Computed values

Compound & System & Method & Remark & Result \\
\hline
clean (100) surface of TiN & dicobalt hexacarbonyl tert-butylacetylene adsorbed on a full inhibitor layer of aniline (bound by aniline → C6H6N* + ½ H2; 4.5 per nm²), 1.78 nm² cell & r²SCAN+rVV10 & not checked against measurements & molecular adsorption energy (negative if bound) -0.63 eV \\
bare Pt(111) & reaction Hf(NMe2)4 → C8H23HfN4* + H* (by C-H scission; Hf(NMe2)4 = tetrakis(dimethylamido)hafnium) at a full inhibitor layer of butylphosphonic acid (bound by BuPO3H2 → PC4H10O3* + ½ H2; 4.8 per nm²), 1.67 nm² cell, gas at 10 Pa & transition-state theory on rev-vdW-DF2//r²SCAN+rVV10 & not checked against measurements; from a constrained structure, not a true saddle; its electronic state is in doubt; other bonds change too; with estimated vibrations & log10 of the rate constant of the reaction from the adsorbed state in s⁻¹ (250 °C) -51.2 \\
clean (111) surface of copper & reaction [C2H3O2]* + HfI4 → I* + [C2H3O2]HfI3* at a full inhibitor layer of acetic acid (bound by AcOH → C2H3O2* + ½ H2; 6.7 per nm²), 1.48 nm² cell & optB88-vdW//r²SCAN+rVV10 & not checked against measurements; the top may be a constrained point on the way into the layer & transition-state energy (relative to the separated reactants) -0.39 eV \\
silicon (100)-(2×1) surface in which every dimer carries one NH$_2$ group and one hydrogen atom (NH$_2$ always on the same side of the row) & reaction MoO2Cl2 → MoOCl2* + O*, 1.18 nm² cell & HSE06-D3(BJ)//r²SCAN+rVV10 & not checked against measurements; its electronic state is in doubt & reaction energy (from the separated reactants to the adsorbed products, with the surface annealed) -2.93 eV \\
Ru(0001), with a full layer of H in fcc hollows & reaction Hf(MeCp)2Me(OMe) → C14H19HfO* + H* (by C-H scission; Hf(MeCp)2Me(OMe) = methoxo(methyl)bis(methylcyclopentadienyl)hafnium), 1.01 nm² cell & optB88-vdW//r²SCAN+rVV10 & not checked against measurements & reaction energy (from the separated reactants to the adsorbed products, with the surface annealed) 0.31 eV \\
amorphous WO3 with 4.1 OH per nm² (a model of tungsten's native oxide), carrying the product of O-H* + Ru(dmbd)(CO)3 → O-Ru(CO)3(dmbd·H)* & reaction Ru(CO)3(dmbd·H)* + H2 → Ru(CO)2(dmbd·H)(H2)* + CO, 1.46 nm² cell & HSE06-D3(BJ)//r²SCAN+rVV10 & not checked against measurements; one patch of a glass that a learned potential made; the ligand could probably leave far faster unaided; the saddle may be that of another motion & activation barrier (from the adsorbed state) 1.39 eV; transition-state energy (relative to the separated reactants) 1.23 eV \\
clean Cu(111) vs. amorphous InGaZnO$_4$ with 6.9 OH/nm² & initial uptake of (cyclopentadienyl)tris(dimethylamido)hafnium with no inhibitor, precursor at 10 Pa & transition-state theory on rev-vdW-DF2//r²SCAN+rVV10 (no better than guessing on published processes) & this method missed its lab check on sticking probabilities; first steps on ideal surfaces, not a film's selectivity; one patch of a glass that a learned potential made; the slab has a lower form; this approach missed its lab check on selectivity; uptake on Cu(111) may be too high; uptake on InGaZnO4 may be too high & log10 of the uptake rate on Cu(111) over that on InGaZnO4 (150 °C) -1.6; log10 of the uptake rate on Cu(111) over that on InGaZnO4 (250 °C) -2.5; log10 of the uptake rate on Cu(111) over that on InGaZnO4 (350 °C) -3.1 \\
amorphous Si3N4 with 4.3 NH2 and 4.3 NH per nm², carrying the product of Ru(PhEt)(Et-chd) → Ru(PhEt)* + Et-chd & reaction Ru(PhEt)* + H2 → RuH(PhEt·H)*, 1.16 nm² cell & HSE06-D3(BJ)//r²SCAN+rVV10 & not checked against measurements; a lower path may exist; a spin crossing wasn't calculated; its edge-sharing tetrahedra may be unusually reactive; one patch of a glass that a learned potential made; the precursor's own reaction is doubtful; the reference surface relaxed to a lower form; the slab has a lower form; the surface rearranged as it relaxed & transition-state energy (relative to the separated reactants) 0.26 eV; largest barrier from a minimum on the path itself 1.73 eV \\
clean (110) surface of molybdenum & reaction Ru(tmm)(CO)3 → Ru(tmm)(CO)3* (between the inhibitors; Ru(tmm)(CO)3 = tricarbonyl(trimethylenemethane)ruthenium) at a full inhibitor layer of (dimethylamino)trimethylsilane (bound by SiMe3(NMe2) → SiC5H14N* + ½ H2; 2.0 per nm²), 1.54 nm² cell, gas at 10 Pa & transition-state theory on r²SCAN+rVV10 & not checked against measurements; from a constrained structure, not a true saddle; its electronic state is in doubt; the inhibitors move aside, over an unknown barrier; the top may be a constrained point on the way into the layer; with estimated vibrations & log10 of the net rate per site in s⁻¹, ignoring competing reactions (150 °C) -2.8; log10 of the net rate per site in s⁻¹, ignoring competing reactions (250 °C) -2.8; log10 of the net rate per site in s⁻¹, ignoring competing reactions (350 °C) -2.8 \\
Co(0001)-(1×1)-H with H in fcc sites & reaction MoO2Cl2 → MoO2Cl* + Cl*, 0.84 nm² cell, gas at 10 Pa & transition-state theory on r²SCAN+rVV10 & this method missed its lab check on sticking probabilities; an unconfirmed saddle; another reaction may be faster; with estimated vibrations & Arrhenius activation energy of the reaction from the adsorbed state (250 °C) 1.30 eV; log10 of the prefactor of the reaction from the adsorbed state in s⁻¹ (250 °C) 13.0; log10 of the rate constant of the reaction from the adsorbed state in s⁻¹ (250 °C) 0.4; log10 of the reverse rate constant in s⁻¹ (250 °C) 12.2; log10 of the forward rate per site in s⁻¹, ignoring the reverse reaction (250 °C) -8.2 \\
wurtzite CoO(0001) with 5.7 bridging OH per nm² (a model of cobalt's native oxide), carrying the product of MoOF4 → MoOF3* + F* & reaction MoOF3* + H2 → MoHOF2* + HF, 1.40 nm² cell & optB88-vdW//r²SCAN+rVV10 & not checked against measurements; the precursor's own reaction is doubtful; this method nearly closes the oxide's gap & reaction energy (from the separated reactants to the separated products) 1.57 eV; reaction energy (from the separated reactants to the separated products, with the surface annealed) 1.22 eV \\
amorphous MoO3 with 4.1 OH per nm² (a model of molybdenum's native oxide), carrying the product of Ru(chd)(CO)3 → Ru(chd)(CO)2* + CO & reaction Ru(chd)(CO)2* + H2 → RuH(CO)2(chd·H)*, 1.46 nm² cell, gas at 10 Pa & transition-state theory on r²SCAN+rVV10 & not checked against measurements; its electronic state is in doubt; one patch of a glass that a learned potential made; the precursor's own reaction is doubtful; the product can fall back, so it assumes a further step that takes 1 s; with estimated vibrations & log10 of the net rate per site in s⁻¹, ignoring competing reactions (150 °C) -6.6; log10 of the net rate per site in s⁻¹, ignoring competing reactions (250 °C) -7.3; log10 of the net rate per site in s⁻¹, ignoring competing reactions (350 °C) -7.8; log10 of the net rate per site in s⁻¹, ignoring competing reactions (450 °C) -8.2 \\
amorphous SiO$_2$ surface with an OH density of 4.1 nm⁻² & reaction O-H* + Cu(hfac)2 → O-Cu(hfac)* + Hhfac (Cu(hfac)2 = bis(hexafluoroacetylacetonato)copper) at a full inhibitor layer of (dimethylamino)trimethylsilane (bound by SiMe3(NMe2) + H* → SiC3H9* + C2H7N; 2.8 per nm²), 1.45 nm² cell & HSE06-D3(BJ)//r²SCAN+rVV10 & not checked against measurements; one patch of a glass that a learned potential made; the slab has a lower form & transition-state energy (relative to the separated reactants) 1.66 eV; shift of the transition-state energy by the inhibitor (inhibited less uninhibited surface, each at its best site) 2.00 eV; reaction energy (from the separated reactants to the adsorbed products) 1.48 eV; reaction energy (from the separated reactants to the separated products) 0.72 eV \\
hydroxylated (-111) surface of monoclinic HfO$_2$ with terminal and bridging OH coverages of 2.3 and 2.3 nm⁻², respectively & reaction O-H* + RuO4 → O-RuO3(OH)*, 1.31 nm² cell & ωB97M-V//r²SCAN+rVV10 & r2SCAN+rVV10 missed its lab check on barriers; a lower path may exist; its electronic state is in doubt; the reference surface relaxed to a lower form; the surface rearranged as it relaxed & transition-state energy (relative to the separated reactants) 0.20 eV \\
clean (110) surface of tungsten & reaction MoOCl4 → MoOCl3* + Cl* at a full inhibitor layer of butanethiol (bound by BuSH → C4H9S* + ½ H2; 6.1 per nm²), 1.48 nm² cell, gas at 10 Pa & transition-state theory on optB88-vdW//r²SCAN+rVV10 & not checked against measurements; each molecule is taken to wait as the bound ion; from a constrained structure, not a true saddle; the inhibitors move aside, over an unknown barrier; the top may be a constrained point on the way into the layer; with estimated vibrations & log10 of the reverse rate constant in s⁻¹ (400 °C) 2.9 \\
amorphous TiO2 with 4.1 OH per nm² & reaction O-[C3H9Si]* + TiCl4 → O-TiCl3* + [C3H9Si]Cl at a full inhibitor layer of (dimethylamino)trimethylsilane (bound by SiMe3(NMe2) + H* → SiC3H9* + C2H7N; 3.4 per nm²), less one molecule per cell,, 1.46 nm² cell, gas at 10 Pa & transition-state theory on HSE06-D3(BJ)//r²SCAN+rVV10 & not checked against measurements; one patch of a glass that a learned potential made; with estimated vibrations & log10 of the rate constant of the reaction from the adsorbed state in s⁻¹ (250 °C) 0.4 \\
AlN(0001), with NH2 on three in four of the top Al atoms and NH3 on the rest, carrying the product of Mo(C6H6)2 → Mo(C6H6)* + C6H6 & H2 adsorbed, 1.00 nm² cell & r²SCAN+rVV10 & the polar slab has an unscreened field; the precursor's own reaction is doubtful & shortest distance from the molecule's H to the surface's H 2.38 Å; net Bader charge of the adsorbed molecule 0.00 e \\
amorphous Al$_2$O$_3$ surface with an OH density of 7.2 nm⁻² & reaction [C6H6N]* + WOCl4 → Cl* + [C6H6N]WOCl3 at a full inhibitor layer of aniline (bound by aniline + OH* → C6H6N* + H2O; 4.5 per nm²), less one molecule per cell,, 1.11 nm² cell & rev-vdW-DF2//r²SCAN+rVV10 & not checked against measurements; from a constrained structure, not a true saddle; one patch of a glass that a learned potential made; the slab has a lower form & transition-state energy (relative to the separated reactants) 0.44 eV; activation barrier (from the adsorbed state) 1.03 eV \\
bare Rh(111) & reaction [C6H5N]H* + Ru(EtCp)2 → [C6H5N]Ru(EtCp)* + EtCpH (Ru(EtCp)2 = bis(ethylcyclopentadienyl)ruthenium) at a full inhibitor layer of aniline (bound by aniline → C6H6N* + ½ H2; 3.0 per nm²), 0.99 nm² cell, gas at 10 Pa & transition-state theory on optB88-vdW//r²SCAN+rVV10 & not checked against measurements; crowded by its periodic images; its electronic state is in doubt; r2SCAN+rVV10's magnetism here may be an artefact; with estimated vibrations & log10 of the net rate per site in s⁻¹, ignoring competing reactions (150 °C) -16.4; log10 of the net rate per site in s⁻¹, ignoring competing reactions (250 °C) -11.2; log10 of the net rate per site in s⁻¹, ignoring competing reactions (350 °C) -9.1 \\
disordered RuO$_2$ on Ru(0001) with an OH density of 3.8 nm⁻² (ruthenium native-oxide model) & reaction Ru(EtCp)2 → C14H17Ru* + H* (by C-H scission; Ru(EtCp)2 = bis(ethylcyclopentadienyl)ruthenium) at a full inhibitor layer of butylphosphonic acid (bound by BuPO3H2 + OH* → PC4H10O3* + H2O; 3.8 per nm²), less one molecule per cell,, 1.57 nm² cell & r²SCAN+rVV10 & an unconfirmed saddle; one patch of a glass that a learned potential made; the reference layer relaxed to a lower form & Bader charge of the reacting Ru atom at the transition state 1.21 e; Bader charge of the reacting O atom at the transition state -1.16 e; Bader charge of the reacting C atom at the transition state -0.25 e; Bader charge of the reacting H atom at the transition state 0.60 e \\
bare cubic TaN(100), distorted & reaction MoO2Cl2 → MoO2Cl* + Cl* at a full inhibitor layer of aniline (bound by aniline → C6H6N* + ½ H2; 3.9 per nm²), less one molecule per cell,, 1.54 nm² cell & rev-vdW-DF2//r²SCAN+rVV10 & not checked against measurements; its electronic state is in doubt; the ideal slab's distortion is peculiar to this cell & reaction energy (from the separated reactants to the adsorbed products) -5.90 eV \\
Si0.5Ge0.5(100)-(2×1), with one H on each dimer atom & reaction Ge-H* + Si3H8 → Ge-SiH2(SiH3)* + SiH4, 1.22 nm² cell & r²SCAN+rVV10 & not checked against measurements; one random arrangement of the alloy & reaction energy (from the separated reactants to the adsorbed products) -0.65 eV; reaction energy (from the separated reactants to the separated products) -0.52 eV; desorption energy of the gaseous product 0.14 eV \\